DFT results

ZrNbCN (P3m1), O substituting for N, 25% O by r2SCAN → a 3.128 Å, cell parameter along the c axis 5.521 Å, average distance from the dopant site to its 6 nearest neighbors 2.331 Å, ΔV_atom/V_atom 0.229 %